DFT results

According to PET-OMat-S (machine-learned potential), Er2RuAu3Sn2 (P-4m2) has a volume of 20.8 Å³ per atom. According to hybrid DFT (HSE06), La8Si7Ge (Cm) has a volume of 25.8 Å³ per atom. According to DFT (r2SCAN), CrPd3Au (C2/c) (remark: not the ground state) has a volume of 15.4 Å³ per atom. At the r²SCAN+rVV10 level, Ti2PtSe6 (P-31m) shows a volume of 22.4 Å³ per atom. According to DFT (r2SCAN), Hf2Ti2Ni4Si3Ge (Cm) has a volume of 15.2 Å³ per atom. At the DFT (LDA) level, PdPtSn4 (P4/mmm) shows a volume of 21.8 Å³ per atom. At the DFT (PBEsol) level, Au5Ag4 (I4/mmm) shows a volume of 16.8 Å³ per atom. According to DFT (PBEsol), InGaAl6As6BiSb (Cm) has a volume of 25.3 Å³ per atom.